Simulation summary

Task: estimate the r2SCAN+U result for monoclinic Rb5LiNiSi2O8 (C2/c, monoclinic) (remark: without LO-TO splitting).
Answer: highest Γ-point phonon frequency 965 cm^-1

Task: estimate the r2SCAN meta-GGA result for rhombohedral CuInF6 (R-3, rhombohedral) (for T = 600 K).
Answer: frequency below which phonons contribute 50% of κL in 100 nm grains 60 cm^-1 and frequency below which phonons contribute 90% of κL in 100 nm grains 172 cm^-1

Q: What does r2SCAN meta-GGA give for HfAg (P4/nmm)?
A: The electron-phonon coupling parameter λep is 0.27, the Σλ_ν/λ for the three lowest phonon branches (ν = 1–3) is 47 %, the Tc is 0.00 K, the anisotropic superconducting transition temperature is 0.00 K, the Sommerfeld constant γ including the electron-phonon factor (1 + λ) is 3.2 mJ/(K² mol of formula units) and the density of states at the Fermi level for both spins is 0.53 per eV per atom.

Task: estimate the HSE06 + spin-orbit coupling result for positive charge carriers (holes) in monoclinic Sr3SeO6 (P21/c, monoclinic) (remark: The holes are so heavy that they may hop rather than move in bands, which the calculation assumes).
Answer: Seebeck coefficient (1e+18 cm⁻³ doping, 900 K) 909 μV K⁻¹, Seebeck coefficient (1e+19 cm⁻³ doping, 900 K) 710 μV K⁻¹, Seebeck coefficient (1e+20 cm⁻³ doping, 900 K) 512 μV K⁻¹ and Seebeck coefficient (1e+21 cm⁻³ doping, 900 K) 316 μV K⁻¹

Task: estimate the r2SCAN + spin-orbit coupling result for electrons in the conduction band of tetragonal HgAl2S4 (I-4, tetragonal).
Answer: Seebeck coefficient (1e+18 cm⁻³ doping, 300 K) -336 μV K⁻¹, Seebeck coefficient (1e+19 cm⁻³ doping, 300 K) -154 μV K⁻¹ and Seebeck coefficient (1e+20 cm⁻³ doping, 300 K) -44 μV K⁻¹

Task: estimate the r2SCAN meta-GGA result for cubic HfOSe (P213, cubic).
Answer: averaged LO-phonon energy ELO 47 meV

Q: What does HSE06 + spin-orbit coupling give for holes in Ba6Nb2O11 (P1) (remark: The holes are so heavy that they may hop rather than move in bands, which the calculation assumes)?
A: The Seebeck coefficient (1e+18 cm⁻³ doping, 600 K) is 766 μV K⁻¹, the Seebeck coefficient (1e+19 cm⁻³ doping, 600 K) is 568 μV K⁻¹, the Seebeck coefficient (1e+20 cm⁻³ doping, 600 K) is 369 μV K⁻¹ and the Seebeck coefficient (1e+21 cm⁻³ doping, 600 K) is 162 μV K⁻¹.

Q: What does r2SCAN meta-GGA give for orthorhombic Ca2NbWN5 (Cmc21, orthorhombic)?
A: The mean on-site interatomic force constant (IFC) for Ca is 115 N/m, the mean on-site interatomic force constant (IFC) for Nb is 409 N/m, the mean on-site interatomic force constant (IFC) for W is 760 N/m and the mean on-site interatomic force constant (IFC) for N is 253 N/m.